Simulation summary

[hybrid DFT (HSE06)] 2H-MoSe2 (P63/mmc), Ba on Mo's site: closest barium–selenium distance, charge state -2 = 2.89 Å, magnitude of the Ba displacement from its lattice site for defect charge -2 = 0.02 Å